Simulation summary

monoclinic ordered Al0.25In0.75Se [No. 8] was studied in DFT (LDA), where its average electron effective mass equals 0.09 m₀.
the monoclinic ordered Mg0.25Cd0.75S0.25Se0.75 (010) surface [No. 8] (6.4 Å film) was studied in PBEsol+D3(BJ) (remark: doubtful: it includes the strain energy of another functional's geometry), where its γ_surf equals 0.6 J/m^2.